Q: What does rev-vdW-DF2 on r2SCAN+rVV10 geometries give for an isolated N$_{2}$ molecule on free-standing 1L h-BN with an 16-atom pyrene-type pore whose 10 rim atoms are each bonded to one H (the relaxed defect's two sides differ, and one is called the upper) (remark: r2SCAN+rVV10 missed its lab check on the few such cases measured)?
A: The E$_{ads}$,phys (upper side, < 0 if bound) is -0.135 eV.

Q: What does r2SCAN+rVV10 on rescaled rev-vdW-DF2 geometries give for S/Al$_{3}$Ti(110) (Al-terminated surface) (1.4 S atoms/nm², most stable site) (remark: the same calculation in rev-vdW-DF2 missed its lab check on pure metals)?
A: The ΔE_S = E(S*) − E(*) − [E(H$_{2}$S, gas) − E(H$_{2}$, gas)] is -2.10 eV.

Task: estimate the rev-vdW-DF2 on r2SCAN+rVV10 geometries result for one He atom on free-standing monolayer h-BN with a triangular 16-atom hole (ten B and six N) whose 12 rim atoms are replaced by O (the relaxed defect's two sides differ, and one is called the upper) (remark: r2SCAN+rVV10 missed its lab check on the few such cases measured).
Answer: E$_{ads}$,phys (upper side, < 0 if bound) -0.016 eV

Q: What does RPBE//r2SCAN+rVV10 give for the reaction InCH3(g) → InCH3* (adsorption of a growth species) on clean InAs(111)B-2×2 (1.92 nm² cell) (remark: not checked against measurements; includes a rearrangement of the surface)?
A: The energy of the adsorbed system relative to the separated surface and adsorbate is -0.80 eV.